DFT results

Compound & Space group & Functional & Result \\
\hline
Hf2Ga3Al3 & Pmmm & r2SCAN & volume 16.7 Å³/atom \\
CaY2Au2 & P4/mbm & r2SCAN & shear modulus of elasticity 10.9 GPa; Young's modulus E 31.1 GPa; lateral contraction ratio ν 0.42; crystallographic density D$_{x}$ 7.87 g/cm^3; K 68.5 GPa; elastic anisotropy index Aᵁ 4.6 \\
monoclinic Cs$_{2}$CeBr$_{4}$Cl$_{2}$ & #12 & r2SCAN+rVV10 shifted to the HSE06 gap & index of refraction at 589 nm for light polarized 43° from the c-axis 1.91; refractive index for 589 nm light polarised at an angle of 41° to the a-axis 1.99; refractive index for 589 nm light polarised parallel to the b-axis 2.02 \\
K7CaGd2B15O30 & R32 & r2SCAN & EFG tensor eigenvalue V$_{zz}$ for Ca -3.49 ×10²¹ V/m²; Ca-site field-gradient asymmetry parameter 0.00; magnitude of e²qQ/h at the Ca site 3.44 MHz; highest NQR transition frequency for Ca 0.738 MHz; EFG tensor eigenvalue V$_{zz}$ for Gd -4.23 ×10²¹ V/m²; Gd-site field-gradient asymmetry parameter 0.00 \\
ReSi & P213 & r2SCAN & C11 330 GPa; C12 234 GPa; C44 161 GPa \\
C13H13N3O2S & P-1 & r2SCAN+rVV10 shifted to the HSE06 gap & refractive index for 589 nm light polarised at an angle of 41° to the a-axis 1.58; index of refraction at 589 nm for light polarized 58° from the c-axis 1.93; 589 nm refractive index along an indicatrix axis inclined at 23° to b 2.01 \\
Hf12InAl3 & P4/mmm & r2SCAN & NN Hf–Al separation 3.04 Å; distance between nearest hafnium atoms 3.05 Å; NN Hf–In separation 3.07 Å \\
orthorhombic intermetallic MgHf$_{2}$In$_{5}$ & #55 & r2SCAN & reflectance at a wavelength of 450 nm 56 %; reflectance at a wavelength of 550 nm 58 %; reflectance at a wavelength of 633 nm 55 %; reflectance at a wavelength of 650 nm 54 % \\
orthorhombic intermetallic Y$_{4}$Co$_{3}$Cu & #25 & r2SCAN & B$_{0}$ 68 GPa \\
orthorhombic intermetallic Y$_{5}$Bi$_{3}$ & #62 & r2SCAN+rVV10 & ⟨q$_{Bader}$⟩(Y) 1.20 e; ⟨q$_{Bader}$⟩(Bi) -2.00 e \\
orthorhombic Na$_{2}$NpTeO$_{7}$ & #40 & r2SCAN & volume 13.3 Å³/atom \\
orthorhombic sodium platinum rhodium oxide (NaPtRhO$_{4}$) & #74 & r2SCAN shifted to the HSE06 gap & refractive index extrapolated to infinite wavelength 2.37; high-frequency dielectric constant 5.61; 589 nm refractive index 2.51; Δn (long-wavelength limit) 0.039; 589 nm birefringence 0.041; constringence 11 \\